Simulation summary

Zn5SeTe4 in Cm, +2% uniaxial strain along [001] by DFT-PBEsol => CBM effective mass 0.08 m_e
Sc2Se2Te in Immm, -0.5% biaxial strain in the (001) plane by DFT-r2SCAN => CBM effective mass 0.59 m_e
monoclinic Mg3Nb2Se8 in C2/m by r2SCAN-L (remark: doubtful) => CBM effective mass 1.79 m_e
tetragonal ZrSi5N8 in I-4 by vdW-DF3-opt2 => CBM effective mass 1.04 m_e
rhombohedral In5GaAlN7 in R3m, ε_[0001] = -1%, uniaxial by DFT-r2SCAN => CBM effective mass 0.13 m_e
trigonal ordered Mg0.25Zn0.75Te in P3m1 by vdW-DF-cx => CBM effective mass 0.10 m_e
tetragonal Ga2TeSe4 in I4/m, ε_[001] = +1%, uniaxial by SCAN+rVV10 => CBM effective mass 0.23 m_e
rhombohedral SnGe6Se3Te4 in R3m by SCAN+rVV10 => CBM effective mass 0.26 m_e
monoclinic ordered BeZnTe0.5S1.5 in Cm by LDA+U (remark: doubtful) => CBM effective mass 0.41 m_e
trigonal Al2TeO6 in P-31m by HLE16 => CBM effective mass 0.36 m_e
orthorhombic Fr3KBr4 in Cmmm, ε_[010] = -1.5%, uniaxial by DFT-r2SCAN => CBM effective mass 0.36 m_e
cubic ordered CuI0.75Cl0.25 in P-43m, ε_biax = -0.5% in the (001) plane by GFN1-xTB (tight binding) => CBM effective mass 0.22 m_e